{"formula": "InGaZnO4 in the amorphous phase", "case": "In atom (with a share of the trapped electrons; neighbours O at 2.13, 2.21, 2.32 and 2.35 Å; nearest metal Zn at 2.89 Å; 3.44 Å from the defect) at an O vacancy holding one H (charge -1; as H on metal; the missing O was bonded to 1 In, 1 Ga and 2 Zn; nearest metals Ga at 1.7 Å, Zn at 2.0 Å, Zn at 2.4 Å, In at 3.1 Å and Ga at 3.2 Å)", "xc": "r2SCAN", "remark": "such values missed their lab check, which had only other elements; a learned potential made the glass; it may ionize in a larger cell; metals trap two of the electrons, and in HSE06 such forms are almost never as stable as charge +1", "C_Q (e²qQ/h) of ¹¹⁵In [MHz]": -178, "electric-field-gradient (EFG) asymmetry η": 0.59}